With CCSD(T)//ωB97X-D3(BJ), we obtain for gaseous NH (name: imidogen) (remark: not checked against measurements; spin-contaminated) an ionization energy without geometry relaxation of 13.52 eV. Calculations on gaseous HfCl4(PMe3) (name: tetrachloro(trimethylphosphine)hafnium) with r2SCAN-D4//ωB97X-D3(BJ) (remark: not checked against measurements) yield an ionization energy without geometry relaxation of 8.98 eV, an IE_ad of 8.20 eV, a vertical electron affinity of 0.42 eV, an adiabatic electron affinity of 0.81 eV and an anion VDE of 1.50 eV. Calculations on gaseous Zn(OH) (name: hydroxozinc) with r2SCAN-D4//ωB97X-D3(BJ) (remark: not checked against measurements) yield an ionization energy without geometry relaxation of 8.93 eV, an IE_ad of 8.86 eV, a vertical electron affinity of 1.38 eV, an adiabatic electron affinity of 1.47 eV and an anion VDE of 1.59 eV. With CCSD(T)//ωB97X-D3(BJ), we obtain for gaseous ZrFCl2 (name: dichlorofluorozirconium) an ionization energy without geometry relaxation of 8.13 eV. With B2GP-PLYP-D3(BJ)//ωB97X-D3(BJ), we obtain for gaseous SiH3(OMe) (name: methoxysilane) (remark: not checked against measurements) an ionization energy without geometry relaxation of 10.80 eV and an IE_ad of 10.20 eV. Calculations on gaseous AgCl(CO) (name: carbonylchlorosilver) with r2SCAN-D4//ωB97X-D3(BJ) (remark: not checked against measurements) yield an ionization energy without geometry relaxation of 9.99 eV, an IE_ad of 9.97 eV, a vertical electron affinity of 0.66 eV, an adiabatic electron affinity of 1.05 eV and an anion VDE of 1.66 eV. With r2SCAN-D4//ωB97X-D3(BJ), we obtain for gaseous SnCl3(OPh) (name: trichloro(phenoxo)tin) (remark: not checked against measurements) an ionization energy without geometry relaxation of 8.70 eV, an IE_ad of 8.05 eV, a vertical electron affinity of 1.23 eV, an adiabatic electron affinity of 2.61 eV and an anion VDE of 3.55 eV. Calculations on gaseous SnCl(OH)3 (name: chlorotrihydroxotin) with PBE0-D3(BJ)//ωB97X-D3(BJ) (remark: not checked against measurements) yield an ionization energy without geometry relaxation of 11.31 eV, an IE_ad of 10.53 eV, a vertical electron affinity of 0.54 eV, an adiabatic electron affinity of 1.63 eV and an anion VDE of 3.24 eV. With ωB97M-V//ωB97X-D3(BJ), we obtain for gaseous BMeBr2 (name: dibromo(methyl)borane) an ionization energy without geometry relaxation of 10.49 eV and an IE_ad of 10.08 eV. With r2SCAN-D4//ωB97X-D3(BJ), we obtain for gaseous Si(CF3)3 (name: tris(trifluoromethyl)silicon) (remark: not checked against measurements) an ionization energy without geometry relaxation of 10.20 eV, an adiabatic ionisation potential (AIP) for forming the rearranged cation of 6.54 eV, a vertical electron affinity of 2.52 eV and an anion VDE of 3.99 eV. Calculations on gaseous SiH(NsBu2) (name: (di-sec-butylamido)hydridosilicon) with B2GP-PLYP-D3(BJ)//ωB97X-D3(BJ) (remark: not checked against measurements) yield an ionization energy without geometry relaxation of 7.97 eV and an IE_ad of 7.53 eV. With PBE0-D3(BJ)//ωB97X-D3(BJ), we obtain for gaseous TiF4(thf) (name: tetrafluoro(tetrahydrofuran)titanium) (remark: not checked against measurements) an ionization energy without geometry relaxation of 10.96 eV, an adiabatic ionization energy (cation is a weakly bound complex of fragments) of 9.51 eV, a vertical electron affinity of 0.29 eV, an adiabatic electron affinity of 1.11 eV and an anion VDE of 2.12 eV. Calculations on gaseous nPrCOOH (name: butyric acid) with B2GP-PLYP-D3(BJ)//ωB97X-D3(BJ) yield an ionization energy without geometry relaxation of 10.68 eV. With CCSD(T)//ωB97X-D3(BJ), we obtain for gaseous WFCl (name: chlorofluorotungsten) (remark: not checked against measurements; includes a large, rough spin-orbit shift; a ground state's spin is unsure) an ionization energy without geometry relaxation of 8.34 eV. With r2SCAN-D4//ωB97X-D3(BJ), we obtain for gaseous Ga(C5Me5) (name: (pentamethylcyclopentadienyl)gallium) (remark: not checked against measurements) an ionization energy without geometry relaxation of 7.56 eV. Calculations on gaseous Ge(hmds) (name: (bis(trimethylsilyl)amido)germanium) with ωB97M-V//ωB97X-D3(BJ) (remark: not checked against measurements) yield an ionization energy without geometry relaxation of 6.07 eV, an IE_ad of 5.63 eV, a vertical electron affinity of 0.40 eV, an adiabatic electron affinity of 0.79 eV and an anion VDE of 1.06 eV.